Within DFT-PBEsol, the (100) facet of Pt$_{2}$CuZn in I4/mmm (thickness t = 9.9 Å) is found to have a work function of 5.08 eV.

The (010) surface of Y6PdCu5 in Cmmm (21.8 Å film) was studied in r2SCAN+SOC, where its work function equals 3.23 eV.

Within DFT-HSE06, the (100) facet of Sc$_{3}$SiN in P4/mbm (thickness t = 12.1 Å) is found to have a work function of 2.46 eV.

The (100) facet of B$_{3}$N$_{2}$As in I$\bar{4}$m2 (thickness t = 7.1 Å) was studied in DFT-r2SCAN (remark: doubtful), where its work function equals 3.95 eV.

Within PBEsol+SOC, the (10-10) surface of GdOs2 in P63/mmc (4.6 Å film) is found to have a work function of 3.08 eV.

A (100)-cut slab of FeIr$_{2}$Pt (around 8 angstroms thick, outermost iron swapped out for manganese) was studied in DFT-r2SCAN, where its work function equals 5.08 eV.

The (100) facet of TiRhSi in Pnma (thickness t = 6.2 Å) was studied in rev-vdW-DF2, where its work function equals 3.22 eV.

Within DFT-HSE06, a (001) film of VMo (about 12 Å thick ({100} on the underlying cubic axes), with Re for the outermost Mo) is found to have a work function of 4.03 eV.